Compound & Symmetry & Functional & Computed band gap E_g [eV] \\
\hline
MgZn4S5 & R3m, No. 160 & DFT-HSE06 & 3.38 \\